With r2SCAN, we obtain for the monoclinic Pb$_{2}$HfO$_{6}$(010) surface [#13] a surface energy of 1.04 J m-2.
Calculations on the (11-23) surface of Zr3ON [R-3] with r2SCAN yield a surface energy of 1.76 J m-2.
With r2SCAN, we obtain for the (212) surface of HfNi2Pt [P4/mmm] (no spin) a surface energy of 2.34 J m-2.
With r2SCAN, we obtain for the chalcopyrite Ga$_{0.5}$Al$_{0.5}$As(101) surface [#122] a surface energy of 1.05 J m-2.
Calculations on the (101) surface of V6Mo5Ru [Immm] with r2SCAN yield a surface energy of 3.27 J m-2.
With r2SCAN, we obtain for the hexagonal ScTaFe$_{4}$(11$\bar{2}$1) surface [#187] a surface energy of 2.57 J m-2.
With r2SCAN, we obtain for the tetragonal HfNi$_{3}$(118) surface [#139] (spin-unpolarized) a surface energy of 2.42 J m-2.
Calculations on the tetragonal Ir$_{6}$BeGa$_{4}$Al(112) surface [#99] with LDA yield a surface energy of 2.03 J m-2.
Calculations on the (001) surface of Sr16Sn7TeO32 [P2/m] with r2SCAN yield a surface energy of 0.84 J m-2.
With r2SCAN, we obtain for the tetragonal BaZnIn$_{6}$(111) surface [#123] a surface energy of 0.51 J m-2.
With r2SCAN+rVV10, we obtain for a (001) slab of monoclinic UO$_{2}$(SO$_{4}$) [#14] a surface energy of 0.55 J m-2.
With r2SCAN+rVV10, we obtain for the orthorhombic Sc$_{5}$ZrN$_{4}$(100) surface [#22] a surface energy of 1.63 J m-2.
With r2SCAN, we obtain for the orthorhombic ScWOs(211) surface [#74] a surface energy of 2.72 J m-2.
With r2SCAN, we obtain for the orthorhombic KGa$_{3}$O$_{5}$(100) surface [#19] a surface energy of 0.99 J m-2.
With r2SCAN, we obtain for the (112) surface of Be15Tl2Ge15P32 [P-4] (remark: may be polar) a surface energy of 1.12 J m-2.
With r2SCAN, we obtain for the tetragonal Hf$_{9}$GaGe$_{4}$(103) surface [#140] a surface energy of 2.04 J m-2.
Calculations on the hexagonal HgHf$_{2}$Zr$_{2}$N$_{3}$(10$\bar{1}$0) surface [#194] with r2SCAN yield a surface energy of 1.88 J m-2.
Calculations on the rhombohedral K$_{3}$Ca$_{12}$Bi$_{4}$Se$_{3}$Br$_{9}$(02$\bar{2}$1) surface [#155] with r2SCAN yield a surface energy of 0.33 J m-2.
Calculations on the monoclinic OsSi$_{2}$(10$\bar{1}$) surface [#12] with r2SCAN yield a surface energy of 1.93 J m-2.
With r2SCAN, we obtain for the (100) surface of LaLuO3 [Pnma] a surface energy of 1.21 J m-2.
With r2SCAN+rVV10, we obtain for the orthorhombic YIrTe$_{4}$(101) surface [#62] a surface energy of 0.59 J m-2.
Calculations on the monoclinic Cs$_{2}$GeCl$_{4}$(001) surface [#12] with r2SCAN+rVV10 yield a surface energy of 0.22 J m-2.
With r2SCAN+D4, we obtain for the (01-14) surface of Al2SiS2 [P-3m1] (remark: perhaps lowered by a distortion) a surface energy of 0.99 J m-2.
With r2SCAN, we obtain for the phenakite-type Li$_{2}$MoO$_{4}$(01$\bar{1}$2) surface a surface energy of 0.50 J m-2.